Simulation summary

a-InGaZnO4 obtained at a quenching rate of 270 K ps⁻¹, O atom (bonded to 1 In, 1 Ga and 1 Zn; 2.89 Å from the defect) at an O vacancy holding two H (charge 0; as two H on metals; the missing O was bonded to 1 In, 1 Ga and 2 Zn; nearest metals Ga at 1.8 Å, Zn at 2.0 Å, In at 2.2 Å, Zn at 2.3 Å and In at 3.6 Å) / LAK on r2SCAN geometries (remark: such values missed their lab check; a learned potential made the glass) / ¹⁷O quadrupolar coupling constant C_Q 5.10 MHz